Pd12PtIn3 (space group P4/mmm); r2SCAN; V/N 15.7 Å³ per atom
C14H12Br2N2Pb (space group C2/c); r2SCAN+rVV10 shifted to the HSE06 gap; n∞ 1.94; ion-clamped dielectric constant 3.78; index of refraction at 589 nm 2.03; Δn(λ → ∞) 0.336; birefringence value (Δn) at λ = 589 nm 0.405; Abbe's number 13
In2GaAlSe6 (space group C2/c); r2SCAN+rVV10; CBM effective mass 0.31 m0
VSi2O6 (space group Pbca); HSE06; computed minimum direct band gap 2.78 eV
Na2TlPuCl8 (space group P2/m); r2SCAN+rVV10; CBM effective mass 0.88 m0
Ca2BN2Cl (space group R-3m); r2SCAN shifted to the HSE06 gap; n∞ 1.84; ion-clamped dielectric constant 3.40; index of refraction at 589 nm 1.88; Δn(λ → ∞) 0.147; birefringence value (Δn) at λ = 589 nm 0.165; Abbe's number 32
Ce3TiSb5 (space group P63/mcm); r2SCAN+rVV10; computed band gap including spin-orbit coupling 0.00 eV
TlCa2ScBr8 (space group P2/m); r2SCAN+rVV10; energy above the convex hull 72 meV per atom; cohesive energy 3.80 eV/atom; density 4.12 g cm⁻³; DFT+SOC formation energy -1.881 eV/atom